Calculated properties

[r2SCAN+U] NaBaCr2F9 (P21/c): nearest-neighbour Cr–F distance = 1.87 Å, nearest-neighbour Na–F distance = 2.22 Å, nearest-neighbour Ba–F distance = 2.70 Å
[r2SCAN+rVV10] trigonal NbLiCsCl₆ (P3̄1c): electron effective mass m* = 12.00 m_0
[r2SCAN] Nd2Mo4O15 (P-1): valence-band separation Ev1 − Ev2 = 0.00 eV
[r2SCAN] orthorhombic Li₂SiSeS₂ (Cmc2₁): electron effective mass m* = 0.68 m_0